Formula, Symmetry, Theory, Result
AlGa4N3O3, Pmm2, PBEsol, G_Hill 47.88 GPa; E_VRH 126.1 GPa; highest zone-center phonon frequency of the computed cell 836.4 1/cm; mixing enthalpy with respect to Pmm2 Al5N3O3 and Pmm2 Ga5N3O3 38.48 meV atom⁻¹; Poisson's ratio (Hill) 0.317; isotropic aggregate VP 6.016 km/s
ordered BeGeP1.5Sb0.5, C2, PET-OMat-S (machine-learned potential), G_Hill 52.09 GPa; E_VRH 125.4 GPa; Poisson's ratio (Hill) 0.204; isotropic aggregate VP 5.911 km/s; polycrystalline shear wave velocity 3.605 km/s; Debye temperature from elastic constants 439.8 K